Simulation summary

At the r2SCAN+rVV10 level, an O atom (in C4H13N2OZr; bonded to H and Zr, and to Zr of the surface) of the adsorbed product of the step O-Zr(NMe2)3* + H2O → O-Zr(NMe2)2(OH)* + HNMe2 (earlier: Zr(NMe2)4 binds at O-H and loses NMe2 as HNMe2) on hydroxylated m-ZrO2(-111) slab with 4.5 bridge-bonded OH per nm² of surface (surface coverage 0.75 nm⁻²) (remark: the product may have lower forms) shows a bonded O–H distance of 0.96 angstrom, a bonded O–Zr distance of 2.12 angstrom, an oxygen–zirconium bond distance to the surface of 2.22 angstrom and a z coordinate relative to the highest non-hydrogen atom of the slab without adsorbate of 0.9 angstrom. According to LC-ωPBE-D3(BJ)/SMD//B3LYP-D4 with no outer waters, the aqueous ligand substitution [MoO2(OH)2(H2O)] + C9H7NO → [MoO2(C9H6NO)(OH)(H2O)] + H2O (ligand, in any protonation state: 8-hydroxyquinolinate) (remark: not checked against measurements, and ωB97M-V/SMD's mean absolute error on binding constants is 8.1 log units) has a logarithmic equilibrium constant log K at 25 °C of 6.6. According to r2SCAN-D4//ωB97X-D3(BJ), the gas-phase bond fission of SnF4(CO) yielding SnF3(CO) + F (remark: not checked against measurements) has a bond dissociation energy (BDE) at 0 K of 4.62 eV. According to BEEF-vdW on rescaled rev-vdW-DF2 geometries, a single substitutional Ir impurity in the surface plane of Mo(110) (remark: the same calculation in rev-vdW-DF2 missed its lab check on pure metals) has an energy to replace one molybdenum atom with iridium using the elemental solids as reservoirs of -0.57 eV and a solute segregation energy (zero at the corresponding site 4.4 Å deep, negative where this site is more stable) of -0.89 eV. According to DFT-HSE06, phosphorus replacing lead in macedonite (PTO) (remark: the host's gap is unsure; this method missed its lab check) has a transition level (3+/1+) above E_v of 1.43 eV, a transition level (3+/1+) below E_c of 1.71 eV, a donor level (1+/0) above E_v of 2.75 eV and a donor ionization energy (1+/0) of 0.40 eV. According to ωB97X-D3(BJ), gaseous HfCl(OMe)3⁻ (doublet, anion of: chlorotrimethoxohafnium) (remark: the ion is at best metastable) has a Hf–Cl distance of 2.530 angstrom, a shortest distance from the central hafnium atom to a ligand oxygen atom of 1.993 angstrom, a maximum centre-to-ligand Hf–O distance of 2.004 angstrom, a smallest Cl–Hf–O valence angle of 87 °, a widest Cl–Hf–O angle of 164 ° and an O-Hf-O bond angle (min.) of 93 °. According to RPBE on rescaled rev-vdW-DF2 geometries, Ga in place of one Si atom in the top plane of the Si-terminated tetragonal WSi2(112) surface (remark: the same calculation in rev-vdW-DF2 missed its lab check on pure metals) has an energy change on replacing one silicon atom with gallium drawn from gaseous GaH3 less 3/2 H2, the removed atom going to solid silicon of -1.49 eV and a solute segregation energy (zero at the corresponding site 4.4 Å deep, negative where this site is more stable) of -1.05 eV. At the rev-vdW-DF2 level, COOH(ads) → CO(ads) + OH(ads) on IrSi(011) with Si termination, axes b < a < c (remark: this method missed its lab check; the saddle is mainly another motion than the bond's breaking) shows a reaction barrier measured from the adsorbed reactant of 0.99 eV. According to HSE06 (relaxed in HSE06), an O2 molecule at an interstitial site in amorphous InGaZnO with an In:Ga:Zn ratio of 2:1:3 (next to a cavity, relaxed structure at charge 0: triplet O2 bound to Zn through one O at 2.15 Å, second O not metal-bound, E_F at CBM, vs. O2(g)) (remark: a learned potential made the glass; not checked against measurements, and a related check on crystals missed; without dispersion; one site in one model) has a formation energy of the defect in the 0 charge state of 1.49 eV, a formation energy of the defect in the -1 charge state of 0.77 eV and a formation energy of the defect in the -2 charge state of 0.74 eV. According to PBE0-D3(BJ)//ωB97X-D3(BJ), the gas-phase dissociative electron attachment e⁻ + H2O → OH + H⁻ (remark: not checked against measurements) has a thermochemical threshold E_th(0 K) of 4.29 eV. According to r2SCAN+rVV10//rev-vdW-DF2, SiC on Ni-terminated δ-Ni2Si(100), axes b < a < c (remark: the same calculation in rev-vdW-DF2 missed its lab check; the surface itself rearranges) has a formation energy relative to CH4(g), SiH4(g) and H2(g) of 2.03 eV. At the HSE06 on r2SCAN+rVV10 geometries level, the polar Pca2₁ phase of HfO2 with 3.12 cat.% Ba and compensating vacancies on 1.56% of O sites (coherent with the (111) plane of the polar phase at +3% biaxial strain, in its own most stable orientation, one SQS supercell (Hf31BaO63)) (remark: not checked against measurements) shows a ΔE vs. polar Pca21 film of 0.0 meV per formula unit. According to r2SCAN+rVV10, one Sb atom on free-standing monolayer h-BN with a six-atom hole (one ring) (remark: this method missed its lab check) has a depth of the deepest binding site below the free-atom energy (positive if bound) of 4.92 eV, an energy relative to bulk Sb at its deepest site of -2.13 eV and an energy of the most strongly bound site measured from the adatom state on the pristine sheet of -4.76 eV. According to rev-vdW-DF2, the reaction HfCp(NH)* → HfCpN* + H* on Hf/N-terminated HfN(100) (remark: this method puts whole depositions too far uphill; the program warned about an electronic state) has a ΔE_rxn (species adsorbed separately) of 0.54 eV. At the DFT-HSE06 level, a tantalum interstitial defect in anatase titanium dioxide (remark: a lower state may be missing; spin-orbit coupling matters here, and is left out; less sure for a partly filled d or f shell; a charge may not be stable; the host's gap is unsure; this method missed its lab check) shows a transition level (4+/3+) above E_v of 3.64 eV and a transition level (4+/3+) below E_c of 0.04 eV. According to DFT-r2SCAN, an O atom (bonded to 3 Ga; 3.65 Å from the defect) at an O vacancy (charge 0; the missing O was bonded to 3 Ga; nearest metals Ga at 1.3 Å, Ga at 1.7 Å, Ga at 3.0 Å, Ga at 3.2 Å and Ga at 3.3 Å) in a-Ga2O3 (remark: not checked against measurements; a learned potential made the glass; includes a lasting rearrangement of the glass; with the core hole its sign may differ) has an initial-state chemical shift of the O 1s binding energy from its mean in the defect-free film of 0.80 eV and an initial-state O 1s core-level binding energy shift relative to the same atom in the defect-free structure of 0.41 eV. According to r2SCAN+rVV10//rev-vdW-DF2, hexagonal niobium disilicide(10-11) (P6_422) (outer planes as cut: Si/Si/Si/NbSi at depths of 0.0/0.1/0.7/1.2 Å) (remark: not checked against measurements) has an E_vac − E_F of 5.08 eV. Experiment gives NbSi2 (P6222) a work function of 4.34 eV. At the DFT-r2SCAN level, a suspended (111)-oriented film, 0.22 nm in thickness, of cubic iridium (Fm-3m) (number of atomic layers N = 1) (remark: this method missed its lab check on elements' work functions; the relaxation wasn't fully converged; magnetic here, unlike the bulk, perhaps spuriously) shows a work function of 6.01 eV. At the ωB97M-V/SMD//B3LYP-D4 with 12 explicit outer waters level, the acid ionization [Zr(C2H4NO2)(OH)3(H2O)](aq) ⇌ H⁺(aq) + [Zr(C2H4NO2)(OH)4]⁻(aq) (ligand, in any protonation state: glycinate) (remark: this method missed its lab check; the method's mean absolute error on like measurements is 1.6 log units) shows a −log₁₀ K_a (T = 25 °C) of 7.6 and a Δ_rG⦵(25 °C) of 43.2 kJ mol⁻¹. According to harmonic transition-state theory on optB88-vdW//rev-vdW-DF2, the reaction Al(N(CH3)3)* → Al* + N(CH3)3* on Rh(111) precovered with 11.9 AlF per nm² (cell cross-section 1.01 nm^2) (remark: the same calculation in rev-vdW-DF2 missed its lab check on clean surfaces' barriers; the layer rearranges into a higher form than its reference, and a lower one may exist; the search may have missed a lower arrangement of the layer; only an estimate, as no saddle converged) has a 200 °C forward rate constant, log10(k/s⁻¹) of 10.4, a 300 °C forward rate constant, log10(k/s⁻¹) of 11.0, a 400 °C forward rate constant, log10(k/s⁻¹) of 11.4 and a log10 of the reverse reaction rate per site in s⁻¹ at unit coverages and 300 °C of 10.2. At the r2SCAN+rVV10 level, the reaction [C11H19O2]* + Hf(NMe2)4 → NMe2* + [C11H19O2]Hf(NMe2)3* (Hf(NMe2)4 = tetrakis(dimethylamido)hafnium) at a full inhibitor layer of 2,2,6,6-tetramethyl-3,5-heptanedione (enol) (bound by Hthd → C11H19O2* + ½ H2; 1.3 per nm²) on bare W(110) (1.48 nm² cell) (remark: not checked against measurements; from a constrained structure, not a true saddle) shows a transition-state energy referenced to the reactants at infinite separation of 4.14 eV and an activation barrier from the adsorbed state of 5.07 eV. According to LC-ωPBE-D3(BJ)/SMD//B3LYP-D4, the aqueous cleavage of the Si-O bond of Si(OH)-O at a corner of the prism Si6O9, on the edge between its two triangles, whose other corners bear H (a cluster model of SiO2) by HF (3 further explicit waters, etchant at 1 mol/L, associative path) (remark: this method missed its lab check; the change with temperature is unreliable) has a log₁₀(k_TST/s⁻¹) per bond (80 °C, [etchant] = 1 M) of 1.7. At the r2SCAN+rVV10 level, the reaction Hf* + 4 F* + Ga(NMe2)3(g) → Hf vacancy + HfF3(NMe2)(g) + GaF(NMe2)2(g) at a top Hf atom (originally bonded to 6 F) on (100)-oriented HfF4 surface (1.52 nm^2 surface supercell) (remark: this method missed its lab check on which materials etch) shows an overall ΔE per removed atom of 4.01 eV. At the DFT-r2SCAN level, silver replacing hafnium in monoclinic hafnia (most favourable atomic arrangement for each defect charge) (remark: not checked against measurements) shows a relaxation volume ΔV_rel of the -3 charge state, Fermi energy at the valence band edge of 13.5 Å3, a relaxation volume at charge -3, Fermi level at the bottom of the conduction band of 10.9 Å3, a linear strain dependence of the formation energy under in-plane biaxial tension on (001), defect charge -3, Fermi level pinned at the valence band edge of -299 meV/% and a rate of change of formation energy with axial tensile strain, stress applied along [100] only, charge -3, electron chemical potential at the valence band maximum of -179 meV/%.